[r²SCAN] interstitially incorporated Pt in amorphous Mo2C, relaxed from the largest voids, site-averaged (remark: not checked against measurements; a learned potential made the glass): solution energy (against bulk Pt) = 0.76 eV
[TASK on r²SCAN geometries] cubic BN (F-43m) with a 3.12% S fraction on the N sublattice (2.7×10²¹ cm⁻³), periodically doped with neutral impurities, r2SCAN cell parameters from before doping, excluding SOC (remark: the same calculation in HSE06 missed its lab check): calculated change in the band gap on doping (between the host-like band edges) = -0.322 eV
[optB88-vdW//rev-vdW-DF2] the reaction cyclo[C(CHCH2)CHCHCHCH]* → cyclo[C(CHCH)CHCHCHCH]* + H* on Ni/Si-terminated NiSi(010) (axes b < a < c) (remark: the same calculation in rev-vdW-DF2 missed its lab check): activation barrier from the adsorbed reactant = 1.76 eV
[transition-state theory on r²SCAN+rVV10] ZrSiO4 glass, one Kr atom, at one cell's bottleneck, in a ring of 3 Zr, 2 Si and 5 O atoms, centred 2.14 Å from the nearest atom of the undisturbed glass, closest contact Kr to O 2.56 Å (remark: not checked against measurements; a learned potential made the glass; bonds of the glass change; uncertain by an order of magnitude or more; a real film may be far more permeable): log10 of the permeability in mol/(m s Pa) (that cell's, dilute gas, 25 °C) = -69.1, log10 of the permeability in mol/(m s Pa) (that cell's, dilute gas, 200 °C) = -48.9, log10 of the permeability in mol/(m s Pa) (that cell's, dilute gas, 400 °C) = -38.7, log10 of the permeability in mol/(m s Pa) (that cell's, dilute gas, 900 °C) = -28.3
[r²SCAN on HSE06 geometries] wurtzite ZnO (space group P63mc), S on O's site next to S on O's site, charge +1, spin 1/2, about Cs symmetry, nucleus: S with 4 Zn at 2.27 to 2.34 Å, part of the defect and with the most spin, mean of 2 alike (remark: this charge is never the stable one): quadrupole coupling eQVzz/h of ³³S = -14.1 MHz, net spin on the atom (in its Voronoi cell) = 0.274 electrons
[rev-vdW-DF2] low-cristobalite SiO2(101) (single-silanol coverage: 4.9 nm⁻²), band of the symmetric Al-C stretch of CH3 bonded to Al (the lower in wavenumber of 2 such; one mode per cell) at the reacting site after the step O-SiMe3* + Al2Me6 → O-Al2Me5* + SiMe4 (earlier: SiMe3(NMe2) binds at O-H and loses NMe2 as HNMe2), lateral cell size 1.6 nm² (remark: not checked against measurements; the product may have lower forms; less sure, as it couples to atoms that were held): infrared intensity (per cell, field normal to the surface) = 1.6 km/mol
[harmonic transition-state theory on r²SCAN+rVV10//rev-vdW-DF2] reaction Cu(hfac)2* → Cu(hfac)* + hfac* on Al-terminated θ-CuAl2(001) precovered with 21.9 Cu per nm², 1.83 nm² cell, hfac: hexafluoroacetylacetonate (remark: the same calculation in rev-vdW-DF2 missed its lab check on clean surfaces' barriers; the surface itself rearranges; counts from the reactant's rearranged layer; the layer is metastable; only an estimate, as no saddle converged; may be too fast, as any rise to the separated fragments isn't counted): log10 of the reaction probability per collision from the gas (300 °C) = 0.0
[optB88-vdW//rev-vdW-DF2] AlH(CH3)2* → AlH(CH3)* + CH3* on Ru-precovered, Al-terminated RuAl(100) (22.3 Ru/nm²), simulation cell of 1.07 nm² in the surface plane (remark: the same calculation in rev-vdW-DF2 missed its lab check on clean surfaces' barriers; a bond is so stretched that an adsorbate may be little more than its pieces; the program warned about an electronic state; the surface itself rearranges; the layer rearranges into a lower form than its reference; the layer has a lower arrangement that the search missed; the layer is metastable; further bonds break past the saddle): reverse activation barrier from the separately adsorbed products = 0.63 eV
[r²SCAN+rVV10] 3-atom titanium nucleus on the surface of monolayer MoTe2, most stable structure that is 3D or stands on the surface: shortest Ti-Ti distance within the cluster = 2.31 Å, shortest distance to a surface Te atom = 2.83 Å, net Bader charge on the cluster = 1.09 e, net Hirshfeld spin moment on the cluster = 4.5 μB, adhesion energy against the free cluster frozen in this shape (positive if bound) = 2.63 eV
[transition-state theory on HSE06-D3(BJ)//r²SCAN+rVV10] otherwise clean InAs(001) with the β2(2×4) reconstruction, reaction C2H5* + H* → C2H6(g) (recombinative desorption) at a threefold atom at the trench's edge and the dimer atom that it bears (In-C2H5 and As-H), 2.96 nm² slab cell (remark: r2SCAN+rVV10 missed its lab check on barriers; a higher saddle may lie on the way): log10 of the rate constant of crossing the barrier in s⁻¹ (400 °C) = 0.7, log10 of the rate constant of crossing the barrier in s⁻¹ (550 °C) = 3.0, log10 of the rate constant of crossing the barrier in s⁻¹ (700 °C) = 4.5
[r²SCAN] Ga-Zn-O in the amorphous phase (Ga:Zn at. ratio 5:1), O atom (bonded to 3 Ga at 1.86 to 1.88 Å), undefected host, quenched structure no. 7 (remark: such values missed their lab check; a learned potential made the glass): quadrupole coupling C_Q of ¹⁷O = 6.17 MHz, field-gradient asymmetry η = 0.33
[r²SCAN+rVV10] Si(100)-(2×1), with one H on each dimer atom, gain peak (mostly the antisymmetric C-H stretch of CH2 bonded to C and Si) in the infrared difference spectrum (after less before, reacting groups only, field normal to the surface, 20 cm-1 line width) of the step Si-H* + Si(nPr)Cl3 → Si-Si(nPr)Cl2* + HCl, 1.2 nm² cell (remark: not checked against measurements; the product may have lower forms): infrared intensity gained (per cell, as that of one line of the same height) = 1.9 km/mol
[RPBE] hafnium boride (HfB2) (space group P6/mmm), AlB2 structure, sheared on the (10-10) plane in the [-12-10] direction, all other stresses zero: true shear stress (at 19.9% shear strain) = 38.4 GPa, true shear stress (at 21% shear strain) = 38.4 GPa, true shear stress (at 21.9% shear strain) = 37.9 GPa, true shear stress (at 22.8% shear strain) = 36.8 GPa, true shear stress (at 24.5% shear strain) = 33.4 GPa
[r²SCAN+rVV10] Ru(0001), with a quarter layer of O in hcp hollows (2×2), band of the bend of CH bonded to two C and Ru (mixed with the C-C stretch of CH bonded to two C and Ru; the 3rd highest in wavenumber of 5 such; 6 modes per cell) at the reacting site after the step RuCp2 → C10H9Ru* + H* (RuCp2 dissociates at a C-H bond of a ring), 1.0 nm² cell (remark: not checked against measurements; the product may have lower forms): infrared intensity (per cell, field normal to the surface) = 3.0 km/mol
[rev-vdW-DF2//r²SCAN+rVV10] Ge(110) with a single hydrogen atom chemisorbed on each first-layer germanium atom, etch step (*Ge)(*GeH)2Ge• + Cl2(g) → (*Ge)(*GeH)2GeCl + Cl(g) (the dangling bond taking Cl from Cl2), periodic slab with a lateral area of 1.36 nm² (remark: not checked against measurements; other bonds change too; without the halogen atom's spin-orbit coupling): reaction energy (from the separated reactants to the separated products) = -0.94 eV, reaction energy (from the separated reactants to the adsorbed products, before desorption) = -2.63 eV
[r²SCAN on r²SCAN+rVV10 geometries] a-InGaZnO4 (6.9 OH/nm²), O atom (in C3H10NOSn; bonded to H and Sn, and to Ga of the surface) of the adsorbed product of the step O-SnMe(NMe2)2* + H2O → O-SnMe(NMe2)(OH)* + HNMe2 (earlier: SnMe(NMe2)3 binds at O-H and loses NMe2 as HNMe2), 0.86 nm⁻² coverage (remark: one small patch, and a learned potential made the glass; the surface is metastable, as it has a lower form; the product may have lower forms): Bader charge of O (ground state) = -1.28 e, Bader charge of O (with the core hole, counting its charge) = -1.01 e, adsorbate's gain of Bader electrons with the core hole (which overstates the charge transfer) = 0.24
[LAK on r²SCAN geometries] Ti_Sn-doped Zn2SnO4 (P4122) at 12.5% site fraction, 1.5×10²¹ Ti/cm³, periodically doped with neutral impurities, r2SCAN cell parameters from before doping, excluding SOC (remark: not checked against measurements): dopant scattering potential for electrons (rms matrix element times cell volume, between states 0.81 Å⁻¹ apart and 1.69 eV from the band edge) = 49 eV Å³
[PBEsol on r²SCAN geometries] AlN(0001), with NH2 on three in four of the top Al atoms and NH3 on the rest, then modified (NH2 replaced by F: 1.0 per nm²), recoil ejection of F from the surface, F coordinated to 1 Al of the surface, topmost atom 0.80 Å higher, F kicked straight out along the normal, lateral cell area 1.00 nm², 0 K (remark: not checked against measurements): frozen-atom removal energy (to take neutral F far away with every atom frozen) = 7.52 eV
[ωB97M-V/SMD//B3LYP-D4] first transition state in the aqueous cleavage of the Si-H bond of Si-H at a corner of a ten-atom cage cut from silicon and capped with H, as on a (111) face (a cluster model of silicon) by water (helped by NH3), 3 further explicit waters, etchant at 1 mol/L, associative path; at this point: Si-O forms and H transfer: Si-H Wiberg bond order (bond to the leaving group) = 0.93, intrinsic atomic orbital charge on the central Si = 0.20 e, intrinsic atomic orbital charge on the leaving H = -0.11 e, Si-O Wiberg bond order (forming bond) = 0.15
[r²SCAN+rVV10] a single Al adatom at an A step (with a square microfacet) of Ni(111) (remark: this method missed its lab check on metal adatoms): adsorption energy at the step's foot, from the free atom (negative if bound) = -5.040 eV
[RPBE] W diffusion along the Σ11 (332)[1-10] symmetric tilt grain boundary in bcc Mo (remark: the same calculation in r2SCAN missed its lab check): migration barrier of the pair of substitutional W and a vacancy on Mo sites (along [1-10]) = 1.47 eV, migration barrier of the pair of substitutional W and a vacancy on Mo sites (along [11-3]) = 1.11 eV, migration barrier of the W interstitial or interstitialcy (along [1-10]) = 1.05 eV, migration barrier of the W interstitial or interstitialcy (along [11-3]) = 0.83 eV
[RPBE//rev-vdW-DF2] CHCCHCCHO(a) → CHCCHCCH(a) + O(a) on the Rh(100) facet (remark: not checked against measurements): reaction energy (each species adsorbed separately) = 0.25 eV
[G0W0 from r²SCAN + r²SCAN relaxation energies] Aurivillius-phase SrBi2Ta2O9 (space group Cmc21), Ir incorporated on the Bi sublattice (remark: spin-orbit coupling matters here, and is left out; less sure for a partly filled d or f shell; the carriers may be the host's own; a charge may not be stable; the host's gap is unsure; not converged with the cell's size; not checked against measurements): transition level above valence band (+4/+3) = 1.04 eV
[HSE06 on r²SCAN geometries] amorphous multicomponent oxide with In, Ga and Zn cations in a mole ratio of 2:3:1, O atom (bonded to 2 In, 1 Ga and 1 Zn at 1.98 to 2.21 Å), undefected host, quenched structure no. 8 (remark: such values missed their lab check; a learned potential made the glass): quadrupole coupling C_Q of ¹⁷O = -2.78 MHz
[r²SCAN] cubic BAs, interstitial Pd atom: Bader charge of the Pd atom (defect charge 0) = -0.18 e
[r²SCAN] In-Zn-O in the amorphous phase (In:Zn at. ratio 1:5), O atom (bonded to 4 Zn; 2.90 Å from the defect) at an O vacancy (charge 0; the missing O was bonded to 1 In and 3 Zn; nearest metals Zn at 1.7 Å, Zn at 1.9 Å, Zn at 2.0 Å, In at 2.6 Å and Zn at 3.1 Å) (remark: such values missed their lab check; a learned potential made the glass; it may ionize in a larger cell): quadrupole coupling C_Q of ¹⁷O = 2.92 MHz, field-gradient asymmetry η = 0.45
[RPBE//PBE0-D3(BJ)] the gas-phase reaction CF2C(OH)CHC(CF3)OH → CF3C(O)CHC(CF2)OH + H (remark: not checked against measurements): reaction enthalpy at 298 K = 247.8 kJ/mol
[r²SCAN on HSE06 geometries] 4H-SiC, defect pair of a C-on-Si antisite defect and vanadium incorporated on the Si sublattice, 4H polytype, charge -1, spin 1, on the quasi-cubic site of Si and the quasi-cubic site of Si, about C1 symmetry, nucleus: Si with 4 C at 1.83 to 1.90 Å, 3.13 Å from the atom with the most spin: net spin on the atom (in its Voronoi cell) = 0.012 electrons
[r²SCAN+rVV10] polar orthorhombic (Pca21) ZrO2 with Ca on 3.12% of the cation sites, compensating vacancies on 1.56% of the O sites and uncompensated vacancies on 3.12% of the O sites, stress-free, one quasi-random Zr31CaO61 cell, uniform polarization reversal through the tetragonal structure (remark: not checked against measurements): switching barrier = 34.5 meV per formula unit, energy of the reversed state relative to the start, with the dopants left in place = 21.5 meV per formula unit, spontaneous polarization (half the charge switched along c) = 47.0 μC/cm²
[r²SCAN] ruthenium silicide (RuSi) (space group Pm-3m), strained along the (111) plane normal, no lateral cell relaxation (remark: past the first instability in r2SCAN): distance between the Ru-Si neighbours that the load stretches most (at 63% tensile strain) = 4.112 Å, distance between the Ru-Si neighbours that the load stretches most (at 66% tensile strain) = 4.188 Å, distance between the Ru-Si neighbours that the load stretches most (at 69% tensile strain) = 4.264 Å, distance between the Ru-Si neighbours that the load stretches most (at 72% tensile strain) = 4.339 Å
[r²SCAN] rutile GeO2 (space group P42/mnm), interstitial Sn (Sn_i) diffusion, path: the lowest for long-range travel along one line, charge +4 (remark: not checked against measurements): migration barrier at a hydrostatic volume change of -1.5% = 2.387 eV, migration barrier at a hydrostatic volume change of +1.5% = 2.360 eV, migration barrier at -2% biaxial strain in the (001) plane = 2.492 eV, migration barrier at +2% biaxial strain in the (001) plane = 2.061 eV, migration barrier at -1% strain under uniaxial stress along [100] in the most favourable orientation = 2.462 eV, migration barrier at +1% strain under uniaxial stress along [100] in the most favourable orientation = 2.393 eV
[PBEsol] hydroxyl-terminated monoclinic HfO2(-111) with 2.3 terminal and 2.3 bridged OH per nm², band of the Hf-O stretch of O bonded to Hf and Mo (mixed with the skeletal bend at Mo bonded to five O; the lower in wavenumber of 2 such; 3 modes per cell) at the reacting site after the step O-MoO2Cl* + H2O → O-MoO2(OH)* + HCl (earlier: MoO2Cl2 binds at O-H and loses Cl as HCl), lateral cell size 1.3 nm² (remark: the product may have lower forms): mean length of the stretching bonds = 2.209 Å